a-InGaZnO (In:Ga:Zn = 2:1:1), O atom (neighbours Ga at 1.86 Å (which has 4 O), In at 2.10 Å (5 O), Zn at 2.12 Å (4 O), In at 2.53 Å (6 O)), pristine, quenched model 6, 1 eV broadening, energies calibrated against the measured ZnO peak; r2SCAN with half a core hole (remark: not checked against measurements; a learned potential made the glass); peak absorption cross section at the oxygen K edge (1st peak out of 4): 0.90 Mb; O K-edge absorption cross section at the 2nd of 4 peaks: 0.91 Mb; O K-edge absorption cross section at the 3rd of 4 peaks: 1.06 Mb; photoabsorption cross-section σ at O K-edge peak 4 of 4: 0.52 Mb
a-InGaZnO (In:Ga:Zn = 2:2:1), O atom (neighbours Ga at 1.86 Å (which has 4 O), In at 2.10 Å (5 O), In at 2.13 Å (6 O)), pristine, quenched model 5, 1 eV broadening, energies calibrated against the measured ZnO peak; r2SCAN with half a core hole (remark: such values missed their lab check; a learned potential made the glass); O K-edge absorption threshold (taken at a cross-section of 0.25 Mb): 531.48 eV; spectral centroid E_c of the oxygen K-edge absorption in the range 528 to 548 eV: 538.96 eV; E_peak (O K-edge XAS, peak 1 of 3): 534.7 eV; O K-edge XAS peak position (peak 2 of 3): 537.9 eV; O K-edge XANES peak position (peak 3 of 3): 544.8 eV
NbN (niobium mononitride) (space group P-6m2, #187), vacancy-assisted Pd migration, occupying the N lattice site, associated with a missing N atom; r2SCAN meta-GGA; QTAIM (Bader) net atomic charge of Pd at the saddle point: -0.78 e; Pd magnetic moment at the saddle point: 0 μB; transition-state relaxation volume: 16.7 Å^3; d_min(Pd-N) at the TS: 2.12 Å; d_min(Pd-Nb) at the TS: 2.36 Å
ordered Sc0.125Al0.875N (space group Cm, #8), Pd replacing Al (Pd_Al), ordered alloy, Wyckoff position 2a, coordinated by 4 N at an average distance of 1.91 Å; HSE06 hybrid DFT; zero-phonon energy for hole capture at a centre of charge -2: 3.17 eV; relaxation energy E_rel (hole capture, initial charge -2): 0.59 eV; average phonon energy ⟨ħω⟩ for hole trapping at a defect of charge -2: 68 meV; classical barrier for nonradiative hole capture in charge state -2: 2.86 eV; peak photon energy emitted if hole capture by the -2 charge state is radiative: 2.59 eV; emission FWHM at 300 K for hole capture in charge state -2: 0.50 eV
a-InZnO (In:Zn = 1:5), In atom (bonded to 4 O at 2.03 to 2.10 Å), defect-free quenched configuration #6; r2SCAN meta-GGA (remark: such values missed their lab check, which had only other elements; a learned potential made the glass); ¹¹⁵In NMR quadrupolar coupling parameter C_Q: 251 MHz; EFG tensor asymmetry: 0.68
reconstructed amorphous Al2O3 with F, one impact of a neutral 5 eV H atom, normal impact, in-plane distance from the aim point 1.32 Å for F (height 0.7 Å) and 1.45 Å for Al (depth 0.5 Å), sample at 0 K, depths referenced to the topmost host atom, negative outward; r2SCAN molecular dynamics (remark: one trajectory, not a mean; a learned potential made the glass); ΔE_pot(t = 77.2 fs): 0.54 eV
protonolysis reaction Al(NH2)2Cl(g) + NH3(g) → Al(NH2)3(g) + HCl(g); ωB97X-D3(BJ); d(Al–N) of the new bond in the first product: 1.77 Å; Al–N Mayer bond order in the first product (new bond): 1.17; Al Hirshfeld charge (first product): 0.60 e; distance between the newly bonded H and Cl atoms in the second product: 1.28 Å; Mayer bond order (MBO) of the newly formed H–Cl bond in the second product: 0.99
a-InGaZnO (In:Ga:Zn = 2:3:1), O atom (bonded to 2 In, 1 Ga and 1 Zn; 2.44 Å from the defect) at an O vacancy with one H 5.5 Å away (charge +1; as H on metal; the missing O was bonded to 1 In and 2 Ga; the metals nearest to the vacant site are Ga at 1.8 Å, Ga at 2.1 Å, In at 2.3 Å, Ga at 2.8 Å and Ga at 3.3 Å); r2SCAN meta-GGA (remark: not checked against measurements; a learned potential made the glass; without the cell's charged background, about 0.2 eV higher per unit of positive charge; with the core hole its sign may differ); initial-state O 1s core-level binding energy shift relative to the O average in the defect-free film: 0.65 eV; initial-state contribution to the O 1s binding energy shift, referenced to the same atom with no defect present: 0.09 eV
a-InGaZnO (In:Ga:Zn = 1:1:4), O atom (bonded to 1 In and 2 Zn at 1.84 to 2.13 Å), defect-free quenched configuration #5; r2SCAN meta-GGA (remark: such values missed their lab check; a learned potential made the glass); ¹⁷O quadrupolar coupling constant C_Q: 5.37 MHz; EFG tensor asymmetry: 0.60
rutile titania, Fe replacing Ti (Fe_Ti), N↑ − N↓ equivalent to 3 μB at q = +1 and 4 μB at q = 0; r2SCAN meta-GGA (remark: one charge is never the lowest (negative U); the spin is unsure; depends on the cell's size; such energies were too low in their lab check); vertical emission energy for radiative capture of an electron by the defect in charge state +1: 0.88 eV
amorphous Hf2Si2O5N2, reaction Hf-N + H2 → Hf-H + H-N of one molecule with one Hf-N bond, at one 2.22 Å bond picked as typical, with the attacked Hf bonded to 3 O and 4 N, and the leaving N to 4 Hf at angles of 94°, 112° and 113° to the bond; rev-vdW-DF2 on r2SCAN+rVV10 geometries (remark: not checked against measurements; a learned potential made the glass; the search is unsure in glasses with a metal; includes a lasting rearrangement of the glass); pre-reactive complex energy relative to the separated reactants (free molecule and empty glass): -0.25 eV
rutile stannic oxide, Ca replacing Sn (Ca_Sn), charge +1, spin 3/2, about Cs symmetry, nucleus: Sn with 6 O at 1.99 to 2.15 Å, 2.15 Å from the atom with the most spin; HSE06 hybrid DFT (remark: the ground state is unsure; the isotropic part lacks core polarization); ¹¹⁹Sn isotropic hyperfine parameter: 43.8 MHz; anisotropic ¹¹⁹Sn hyperfine coupling constant b (A∥ = a + 2b): 1.56 MHz